First-principles data

Q: What does DD-RSH-CAM give for AlB2N3 (Imm2) (+2% biaxial strain in the (010) plane)?
A: The calculated band gap is 5.35 eV.

Q: What does DD-PBE0 give for Sc2InAlN4 (P3m1, trigonal)?
A: The calculated band gap is 3.05 eV.

Task: estimate the r2SCAN+D4 result for Ca2LaAgF8 (I4/mmm, tetragonal).
Answer: calculated band gap 4.01 eV

Q: What does PBEsol+D3(BJ) give for LiAgGa2S4 (I-4, tetragonal) (in the LiAgGa2Se4 lattice)?
A: The calculated band gap is 1.42 eV.

Task: estimate the hybrid DFT (HSE06) result for beta-KrF2 (P = 1 GPa).
Answer: calculated band gap 4.66 eV

Q: What does hybrid DFT (HSE06) give for NbCuAl (P6_3/mmc, hexagonal)?
A: The calculated band gap is 0.00 eV.

Task: estimate the DFT-PBEsol result for La4Pd3O8 (I4/mmm, tetragonal) (biaxial ε∥ = -0.8%, (001) plane).
Answer: calculated band gap 0.00 eV

Q: What does rSCAN give for Zn2Hg2SeTe3 (P3m1, trigonal) (biaxial ε∥ = -0.8%, (10-10) plane)?
A: The calculated band gap is 0.00 eV.